Calculated properties

RbNi14Cu7Zn5Te2 (P4mm); r²SCAN; density ρ: 8.22 g/cc; E$_{hull}$ (compound itself excluded from the hull): 57 meV/atom; cohesive energy E$_c$: 3.76 eV per atom; density of states at the Fermi level: 0.45 per eV per atom
orthorhombic TaTi$_5$C$_2$N$_4$ (#65); r²SCAN; density ρ: 7.00 g/cc; E$_{hull}$ (compound itself excluded from the hull): 24 meV/atom; cohesive energy E$_c$: 7.06 eV per atom; density of states at the Fermi level: 0.33 per eV per atom
orthorhombic TiSi$_2$O$_6$ (#61); r²SCAN; density ρ: 3.19 g/cc; E$_{hull}$ (compound itself excluded from the hull): 28 meV/atom; cohesive energy E$_c$: 6.52 eV per atom
CaMn2Ga2C (P4/mmm); r²SCAN; density ρ: 5.46 g/cc; E$_{hull}$ (compound itself excluded from the hull): 73 meV/atom; cohesive energy E$_c$: 3.91 eV per atom; density of states at the Fermi level: 0.33 per eV per atom
Sr11EuBi12Cu12S36 (Pm); r²SCANh; density ρ: 5.69 g/cc; E$_{hull}$ (compound itself excluded from the hull): 1 meV/atom
C2F4 (P21/c); rev-vdW-DF2; density ρ: 2.14 g/cc; E$_{hull}$ (compound itself excluded from the hull): 391 meV/atom
cubic La$_4$Ge$_3$ (#220); r²SCAN+rVV10; density ρ: 6.29 g/cc; E$_{hull}$ (compound itself excluded from the hull): -47 meV/atom; cohesive energy E$_c$: 5.14 eV per atom; density of states at the Fermi level: 0.03 per eV per atom
tetragonal Pt$_2$Mg$_9$Ba (#141); r²SCAN; density ρ: 4.65 g/cc; E$_{hull}$ (compound itself excluded from the hull): 23 meV/atom; cohesive energy E$_c$: 2.82 eV per atom; density of states at the Fermi level: 0.61 per eV per atom
tetragonal Al$_2$PdNiSi$_2$ (#115); r²SCAN; density ρ: 5.11 g/cc; E$_{hull}$ (compound itself excluded from the hull): 53 meV/atom; cohesive energy E$_c$: 4.74 eV per atom; density of states at the Fermi level: 0.22 per eV per atom
rhombohedral Pd$_7$BaClF$_{15}$ (#146); r²SCAN0; density ρ: 6.01 g/cc; E$_{hull}$ (compound itself excluded from the hull): 50 meV/atom
ScTiN (C2/m); r²SCAN; density ρ: 4.21 g/cc; cohesive energy E$_c$: 5.90 eV per atom; density of states at the Fermi level: 0.366 per eV per atom
orthorhombic CsAsS$_3$ (#71); r²SCAN+rVV10; density ρ: 3.34 g/cc; E$_{hull}$ (compound itself excluded from the hull): 44 meV/atom; cohesive energy E$_c$: 3.23 eV per atom
HP-Bi$_2$O$_3$ (#159); r²SCAN; density ρ: 9.64 g/cc; E$_{hull}$ (compound itself excluded from the hull): 35 meV/atom; cohesive energy E$_c$: 3.87 eV per atom [measured: Bi2O3 (P21/c): cohesive energy = 3.61 eV per atom (heats of formation); Bi2O3 (monoclinic, P21/c): density = 9200 kg/m³]
hexagonal Cu$_3$Pd$_{12}$Sb$_4$ (#176); r²SCAN; density ρ: 10.83 g/cc; E$_{hull}$ (compound itself excluded from the hull): 57 meV/atom; cohesive energy E$_c$: 4.06 eV per atom; density of states at the Fermi level: 0.38 per eV per atom
monoclinic Ga$_2$Y$_4$O$_9$ (#14); r²SCAN+rVV10; density ρ: 5.09 g/cc; E$_{hull}$ (compound itself excluded from the hull): 39 meV/atom; cohesive energy E$_c$: 6.60 eV per atom
LaAg3Se3 (R-3); r²SCAN+rVV10; density ρ: 6.75 g/cc; E$_{hull}$ (compound itself excluded from the hull): 34 meV/atom; cohesive energy E$_c$: 4.02 eV per atom